{"compound": "ZnCaSrP2", "space_group": "Cmc21, No. 36", "method": "DFT-r2SCAN", "formation energy [eV per atom]": -1.2}
{"compound": "NbScO4", "space_group": "C2/m, No. 12", "method": "MACE-MPA-0 (machine-learned potential)", "formation energy [eV per atom]": -3.2}